| crystal | symmetry | system | experiment | theory | result |
|---|---|---|---|---|---|
| TiAl4 | R-3m | (11-20) surface, 5.9 Å film | - | PBEsol | work function 3.97 eV |
| elemental iron (Fe) | Fd-3m | (001)-oriented surface, film thickness 6.1 Å | Fe (bcc, Im-3m): mean surface energy 2.1 J/m² | PET-OMat-S (machine-learned potential) | surface energy 2.57 J/m2 |